Calculated properties

Within r2SCAN shifted to the HSE06 gap, CoRh5S8 (space group No. 216) is found to have a direct contribution to the absorption coefficient at 589 nm of 61 per μm and an ideal solar cell efficiency for a 0.5 μm thick absorber with direct absorption only of 20.7 %.
RbYb(SO4)2 (space group No. 13) was studied in DFT (r2SCAN), where its minimum sulfur–oxygen bond distance d_min equals 1.45 Å, its minimum ytterbium–oxygen bond distance d_min equals 2.24 Å and its minimum rubidium–oxygen bond distance d_min equals 2.97 Å.
La2Ni3ZnSi4 (space group P-4m2) was studied in DFT (r2SCAN), where its absolute value of eQV_zz/h at the zinc nucleus equals 7.19 MHz and its highest ν_NQR(Zn) equals 2.16 MHz.
Within DFT (r2SCAN), Cd6RhO8 (space group No. 225) is found to have a formation energy from the elements of -1.17 eV/atom.
Within r2SCAN+rVV10, MgTi8S16 (space group P-3m1) is found to have a color coordinate L* of 69, a CIE a* of -6, a color parameter b* of 16 and a C*ab of 17.
V3S2 (space group No. 139) was studied in r2SCAN+rVV10, where its 3d orbital population per V atom (occupied states) equals 3.9, its centroid of the occupied V 3d PDOS (EF = 0) equals -2.16 eV, its 3p orbital population per S atom (occupied states) equals 4.5 and its centroid of the occupied S 3p PDOS (EF = 0) equals -5.01 eV.
The 193Ir Mössbauer parameters of V12IrPt3 (space group No. 47) was studied in DFT (r2SCAN), where its Ir IS vs. Ir metal equals 2.38 mm/s.
Within r2SCAN+rVV10 shifted to the HSE06 gap, C6H8CdN10S2 (space group No. 14) is found to have a refractive index in the long-wavelength limit of 1.81, an electronic contribution to the dielectric constant of 3.28, a n at 589 nm of 1.85, a long-wavelength birefringence of 0.345, an optical anisotropy Δn (589 nm) of 0.378 and a V-number of 30.
Within r2SCAN+U, Zn2CoAsO6 (space group No. 15) is found to have a me* (17° from [101]) of 2.6 m_e, a me* (18° from [10−1]) of 6.3 m_e and an electron m* (∥ b) of 6.5 m_e.
ScTi2PtN (space group No. 140) was studied in DFT (r2SCAN), where its formation energy from the elements equals -1.44 eV/atom.
Mo4GaSnC2 (space group No. 187) was studied in DFT (r2SCAN), where its real part ε1 of the complex permittivity for 633 nm light equals -5.8 and its imaginary part of the dielectric function at 633 nm equals 20.
Ti6CBi (space group No. 166) was studied in DFT (r2SCAN), where its mean Bader charge on titanium atoms equals 0.65 e, its mean Bader charge on carbon atoms equals -2.38 e and its mean Bader charge on bismuth atoms equals -1.53 e.
Within r2SCAN+rVV10, tin tetrafluoride (space group No. 139) is found to have a conduction-band effective mass of 0.57 m_e.
Within DFT (r2SCAN), Ba2Au3ZnSn4 (space group P-4m2) is found to have a minimum gold–tin bond distance d_min of 2.75 Å, a minimum zinc–tin bond distance d_min of 2.79 Å and a minimum barium–tin bond distance d_min of 3.63 Å.
Within DFT (r2SCAN), Ca8In2SiN4 (space group No. 72) is found to have an electron effective mass for density of states calculations of 1.4 m_e, an effective density of states in the conduction band at room temperature of 4e+19 cm^-3, an energy separation between the two lowest conduction bands of 0.04 eV, a valence-band hole effective mass of 0.33 m_e, a valence band DOS mass of 0.43 m_e and a valence band effective density of states Nv at room temperature of 7e+18 cm^-3.
Sr3Au2Sn3 (space group No. 63) was studied in DFT (r2SCAN), where its mean Bader charge on strontium atoms equals 1.37 e, its mean Bader charge on gold atoms equals -1.21 e and its mean Bader charge on tin atoms equals -0.56 e.